Si-I, Mn interstitial defect, charge 0, spin 3/2, about C3v symmetry, nucleus: Si with 4 Si at 2.35 to 2.36 Å, 4.5 Å from the atom with the most spin, mean of 6 alike
functional: r2SCAN on HSE06 geometries
site spin magnetisation (Voronoi-cell integration): -0.002 electrons

3C-SiC (space group F-43m), Cl on C's site, 3C polytype, charge +2, spin 1/2, about Td symmetry, nucleus: C with 4 Si at 1.82 to 1.92 Å, 1.82 Å from the atom with the most spin, mean of 12 alike
functional: r2SCAN on HSE06 geometries
remark: the cell is far too small for this state
site spin magnetisation (Voronoi-cell integration): 0.003 electrons